Within LAK ΔSCF on r2SCAN geometries, a Hf atom (bonded to 4 O at 2.00 to 2.17 Å, 1 H at 2.24 Å and 1 Ti at 2.96 Å; bonded to the added H; 2.8 Å into the orthorhombic Hf0.5Zr0.5O2 from the electrode's outer plane that the polarization points away from) at interstitial H (1.8 Å into the orthorhombic Hf0.5Zr0.5O2 from the electrode's outer plane that the polarization points away from) in a stack of o-Hf0.5Zr0.5O2 layer with a TiN(111) electrode on each side (remark: atoms' shifts narrowly missed their lab check; one small model of the interface; the stack's own moments are left out; a final state screened by an electron from the metal, up to 1 eV under the poorly screened one; the oxide's binding energies are probably too high) is found to have a Fermi-referenced Hf 4f binding energy of the solid minus the vacuum-referenced value for HfF4 gas of -8.84 eV. A Hf atom (bonded to 5 O at 2.02 to 2.19 Å, 1 F at 2.24 Å and 1 N at 2.70 Å; bonded to the added F; 2.7 Å into the amorphous HfO2 from the electrode's outer plane) at interstitial F (1.7 Å into the amorphous HfO2 from the electrode's outer plane) in a stack of amorphous HfO2 film with TiN(001) top and bottom electrodes was studied in LAK ΔSCF on r2SCAN geometries (remark: atoms' shifts narrowly missed their lab check; one small model of the interface; the stack has a lower, rebuilt form; includes a wider rearrangement of the stack; atoms move off their sites; a final state screened by an electron from the metal, up to 1 eV under the poorly screened one; the oxide's binding energies are probably too high), where its Fermi-referenced Hf 4f binding energy of the solid minus the vacuum-referenced value for HfF4 gas equals -7.62 eV.